First-principles data

loss of H⁻ from IrH2 on gas-phase electron attachment to leave neutral IrH
functional: ωB97M-V//ωB97X-D3(BJ)
remark: not checked against measurements
thermochemical threshold E_th(0 K): 2.26 eV